r²SCAN gives Au<sub>3</sub>Mg<sub>2</sub>Zn<sub>5</sub> (Cmc2<sub>1</sub>) a resistivity times mean free path along worst axis of 22.4 ×10⁻¹⁶ Ω m².
r²SCAN predicts that Gd<sub>5</sub>N<sub>6</sub>Y (C2/m) has a resistivity times mean free path along worst axis of 296 ×10⁻¹⁶ Ω m² and a spin polarisation of current of 100 %.
r2SCAN+rVV10 gives Ag<sub>4</sub>Br<sub>3</sub>Cl<sub>2</sub> (C2/c) a resistivity times mean free path along worst axis of 161 ×10⁻¹⁶ Ω m².
r²SCAN predicts that IrPdZr<sub>4</sub> (Cmmm) has a resistivity times mean free path along worst axis of 16.2 ×10⁻¹⁶ Ω m².
r2SCAN+rVV10 gives La4GeAsI2 (P2/m) a resistivity times mean free path along worst axis of 67.3 ×10⁻¹⁶ Ω m².
r2SCAN+rVV10 gives Ag<sub>2</sub>AsBaSn (I4mm) a resistivity times mean free path along worst axis of 29.0 ×10⁻¹⁶ Ω m².
r²SCAN predicts that Al<sub>2</sub>Ga<sub>2</sub>In (C2/m) has a resistivity times mean free path along worst axis of 17.4 ×10⁻¹⁶ Ω m².
r²SCAN predicts that Au<sub>3</sub>Cs<sub>4</sub>Na (Pmm2) has a resistivity times mean free path along worst axis of 248 ×10⁻¹⁶ Ω m².
r2SCAN+rVV10 predicts that PtSbSe<sub>4</sub> (C2/m) has a resistivity times mean free path along worst axis of 37.5 ×10⁻¹⁶ Ω m².
r²SCAN gives AuIn<sub>4</sub>Pt<sub>3</sub>Sr<sub>2</sub> (P-4m2) a resistivity times mean free path along worst axis of 28.8 ×10⁻¹⁶ Ω m².
r²SCAN gives RhRu<sub>2</sub>Ta<sub>3</sub> (P4/mmm) a resistivity times mean free path along worst axis of 28.3 ×10⁻¹⁶ Ω m².
r²SCAN predicts that AuIn<sub>2</sub>Sr<sub>2</sub> (C2/m) has a resistivity times mean free path along worst axis of 54.7 ×10⁻¹⁶ Ω m².